Task: estimate the DFT (r2SCAN) result for LuRu4Sn2Ta (P4/mmm).
Answer: ρ 12.59 g/cm³, signed distance to the hull of all other phases (positive above) -106 meV per atom, cohesive energy of the solid 6.03 eV/atom and DOS at EF 0.02 per eV per atom

Q: What does DFT (r2SCAN) give for Cl4F5Rb (I4/m)?
A: The bulk modulus B is 7 GPa.

Task: estimate the DFT (r2SCAN) result for Hg4NiPd5 (P4/mmm).
Answer: cell volume per atom 16.6 Å³/atom

Task: estimate the DFT (r2SCAN) result for As4Sb2Zn3 (P2_1).
Answer: cell volume per atom 25.1 Å³/atom

Task: estimate the DFT (r2SCAN) result for Hf4CrGa3N (P-31m).
Answer: cell volume per atom 16.1 Å³/atom

Q: What does hybrid DFT (HSE06) give for Ge2Sb2SnTe2Zn3 (I-4m2)?
A: The theoretical Eg (direct) is 0.17 eV and the theoretical Eg (with SOC) is 0.00 eV.

Task: estimate the DFT (r2SCAN) result for Al4Hf (Cmcm) (treated as non-magnetic).
Answer: ρ 5.69 g/cm³, cohesive energy of the solid 4.46 eV/atom and DOS at EF 0.274 per eV per atom

Q: What does DFT (r2SCAN) give for B6CeCoCr (Imm2) (remark: the magnetic order is undecided)?
A: The magnetic moment per atom is 0.00 μB/atom.